Simulation summary

Q: What does DFT-r2SCAN give for P substituting for N (site 1 of 3) in HfTi7N4 (Amm2) (1 in 8)?
A: The density of states within about 0.4 eV of the Fermi level is 0.475 states/eV per atom.

Task: estimate the DFT-PBE result for oxygen replacing carbon (OC) in Ge7C (P-43m) (on 1 of 4 sublattice sites).
Answer: density of states within about 0.4 eV of the Fermi level 0.206 states/eV per atom

Task: estimate the MS2 result for Ta4CN (P21/m).
Answer: density of states within about 0.4 eV of the Fermi level 0.360 states/eV per atom

Task: estimate the DFT-PBEsol result for Pd2Ga9Pb (P4/m) (far pair).
Answer: density of states within about 0.4 eV of the Fermi level 0.301 states/eV per atom and interaction energy of the pair (negative for attraction) 0.216 eV